Computed values

With RPBE on rescaled r²SCAN geometries, we obtain for an interstitial P atom (Pᵢ) in orthorhombic TiSi [No. 62] (preferred site, P chemical potential from P2(g)) (remark: not checked against measurements) a solution energy without ZPE correction of 2.13 eV and an energy of dissolution (r2SCAN ZPVE included) of 2.17 eV. With PBEsol on rescaled r²SCAN geometries, we obtain for one F atom captured by the V monovacancy in hexagonal VN [No. 187] (F coordinated by 2 V and 4 N, vacancy formation energy included, F referenced to F₂ gas and removed V to elemental V) (remark: not checked against measurements) a solution energy without ZPE correction of 4.56 eV and an energy of dissolution (r2SCAN ZPVE included) of 4.63 eV. With optB86b-vdW on r²SCAN geometries, we obtain for a Sn atom occupying an Al lattice site (Sn_Al) in hexagonal AlV₂C [No. 194] (remark: not checked against measurements) a solution energy of Sn relative to bulk Sn and bulk Al of 0.54 eV. Calculations on a Mn atom occupying a Ti lattice site (MnTi) in hexagonal TiB₂ [No. 191] with PBEsol on r²SCAN geometries (remark: not checked against measurements; may not be converged with the cell's size) yield a solution energy of Mn relative to bulk Mn and bulk Ti of 3.21 eV.